Computed values

formula & space group & theory & remark & result \\
\hline
orthorhombic CsMgAuS₂ & Cmme, #67 & r2SCAN+SOC & doubtful & hole mass (harmonic mean over directions) 0.530 m_e \\
tetragonal ZnHfN₂ & I4̄2d, #122 & DFT-PBEsol & doubtful & hole mass (harmonic mean over directions) 1.374 m_e \\
LaAlSeS & Pm & PBEsol+D3 & doubtful: the k-points may have missed a band edge, or a crossing of bands & hole mass (harmonic mean over directions) 0.460 m_e \\
monoclinic Ag₄Au₂TaNbSe₃S₅ & Pm, #6 & mTASK & - & hole mass (harmonic mean over directions) 0.677 m_e \\
Ba4Te3O & Pm-3m & DFT-r2SCAN & - & hole mass (harmonic mean over directions) 1.380 m_e \\
Pb3Bi2Te6 & R-3m & DFT (LDA) & - & hole mass (harmonic mean over directions) 0.075 m_e; shear modulus (Hill average) 27.43 GPa; Young's modulus (Hill average) 68.13 GPa; elastic constant C11 84.62 GPa; elastic constant C12 20.82 GPa \\
monoclinic Hf₂ZrN₄ & C2/m, #12 & DFT (LDA) & doubtful & hole mass (harmonic mean over directions) 0.670 m_e \\
Sr4N2HI & R-3m & DFT (LDA) & doubtful & hole mass (harmonic mean over directions) 3.604 m_e \\
Cs2Ca2AsP & P4mm & vdW-DF & doubtful & hole mass (harmonic mean over directions) 1.398 m_e \\
rhombohedral KAl₂NbO₆ & R3, #146 & r2SCAN+D3(BJ) & doubtful & hole mass (harmonic mean over directions) 3.559 m_e \\
trigonal Cd₂Be₄S₃Se₃ & P3m1, #156 & vdW-DF3-opt2 & - & hole mass (harmonic mean over directions) 0.637 m_e \\
triclinic AgAlCOCl₄ & P1̄, #2 & HSE06+D3(BJ) & doubtful & hole mass (harmonic mean over directions) 5.054 m_e \\
triclinic Zn₂SnSiSb₃P & P1, #1 & DFT-PBEsol & doubtful: the gap is so narrow that the bands may be inverted & hole mass (harmonic mean over directions) 0.092 m_e \\
rhombohedral MgInAlO₄ & R3m, #160 & DFT-PBEsol & - & hole mass (harmonic mean over directions) 2.549 m_e; shear modulus (Hill average) 67.20 GPa; Young's modulus (Hill average) 177.8 GPa; elastic constant C11 255.3 GPa; elastic constant C12 132.7 GPa \\
Sr4MgTe5 & I4/mmm & DFT-PBEsol & - & hole mass (harmonic mean over directions) 0.348 m_e; shear modulus (Hill average) 22.16 GPa; Young's modulus (Hill average) 55.39 GPa; elastic constant C11 64.18 GPa; elastic constant C12 32.60 GPa \\
monoclinic MgZnSi₂Sb₂P₂ & C2, #5 & DFT-r2SCAN & - & hole mass (harmonic mean over directions) 0.239 m_e; energy of mixing from MgZnSi2P4 and MgZnSi2Sb4 in the I-4 structure 61.68 meV/atom \\
cubic VIrGe & F4̄3m, #216 & DFT-PBEsol & doubtful: the gap is so narrow that the bands may be inverted & hole mass (harmonic mean over directions) 0.871 m_e \\
tetragonal ordered AlP₀.₂As₀.₈ & I4̄, #82 & rev-vdW-DF2 & - & hole mass (harmonic mean over directions) 0.266 m_e \\
tetragonal YScIn₂N₄ & P4mm, #99 & DFT-PBEsol & doubtful & hole mass (harmonic mean over directions) 0.769 m_e \\
monoclinic CaCdZnS₃ & Cm, #8 & DFT-PBEsol & - & hole mass (harmonic mean over directions) 0.618 m_e; shear modulus (Hill average) 11.27 GPa; Young's modulus (Hill average) 31.72 GPa; Poisson's ratio (Hill average) 0.408; longitudinal speed of sound in a polycrystal 4.501 km/s \\
Mg2HfTiO6 & R3 & mBJ & doubtful & hole mass (harmonic mean over directions) 3.485 m_e \\
CaMg3Sb2N6 & P1 & optB86b-vdW & doubtful & hole mass (harmonic mean over directions) 3.450 m_e \\
tetragonal lithium tetrafluoroaurate & I4/mcm, #140 & r2SCAN+D3(BJ) & - & hole mass (harmonic mean over directions) 1.952 m_e \\
trigonal TlGa₃Al₂Sb₆ & P3m1, #156 & DFT-HSE06 & doubtful: the gap is so narrow that the bands may be inverted & hole mass (harmonic mean over directions) 0.091 m_e \\
tetragonal CdZnSi₂As₄ & I4̄, #82 & DFT-PBEsol & - & hole mass (harmonic mean over directions) 0.154 m_e; shear modulus (Hill average) 37.70 GPa; Young's modulus (Hill average) 96.05 GPa; elastic constant C11 107.2 GPa; elastic constant C12 51.59 GPa \\
tetragonal LaLuCu₂O₂S₂ & P4mm, #99 & mBJ & - & hole mass (harmonic mean over directions) 1.310 m_e \\
cubic LiTaPtHg & F4̄3m, #216 & DFT-PBEsol & - & hole mass (harmonic mean over directions) 0.406 m_e; shear modulus (Hill average) 56.10 GPa; Young's modulus (Hill average) 151.8 GPa; elastic constant C11 203.0 GPa; elastic constant C12 157.0 GPa \\
triclinic KRbI₂BrCl & P1, #1 & DFT-PBEsol & doubtful & hole mass (harmonic mean over directions) 2.096 m_e \\
orthorhombic SrMgZn₂H₄F₄ & Cmmm, #65 & DFT-PBEsol & - & hole mass (harmonic mean over directions) 1.603 m_e; highest zone-centre vibration of the computed cell 1779 cm⁻¹ \\
monoclinic AgGaSeTe & Cc, #9 & PBEsol+D3 & doubtful: this method may have relaxed the cell to another structure than the given one & hole mass (harmonic mean over directions) 0.115 m_e \\
monoclinic Cs₂LiInI₄ & P2/m, #10 & DFT-PBEsol & doubtful & hole mass (harmonic mean over directions) 0.744 m_e \\
monoclinic KRbMgZn₂Se₄ & Cm, #8 & DFT (LDA) & doubtful & hole mass (harmonic mean over directions) 0.907 m_e \\